Formula, System, Method, Remark, Valence band maximum below the vacuum level [eV]
chromium phosphorus tetrasulfide (CrPS₄), 2D sheet, HSE06, -, 6.69
In₃Se₂S, 2D sheet, r2SCAN+D3(BJ), doubtful, 6.28
GeSb₂Se₂Te₂, 2D sheet, HSE06, "doubtful: the step to a band edge, which was taken from another method's bands, may not hold here", 5.76
SnGeO₂, "2D sheet, uniaxially strained by +2.4% along a shortest lattice vector", r²SCAN, -, 5.70